TiScLi2B6 (P2/m, no. 10) was studied in r2SCAN meta-GGA, where its magnetic moment per atom equals 0.00 μB per atom.

Sr3W2O9 (C2) was studied in r²SCANh, where its magnetic moment per atom equals 0.00 μB per atom.

NaLi11P4 (R-3m) was studied in r²SCAN+rVV10, where its magnetic moment per atom equals 0.00 μB per atom.

Within r2SCAN meta-GGA, IrZrMg2 (Fm-3m, no. 225) is found to have a magnetic moment per atom of 0.00 μB per atom.